Task: estimate the AM05 result for LuLiO₂ (space group I4₁/amd).
Answer: hole mass (harmonic mean over directions) 0.865 m_e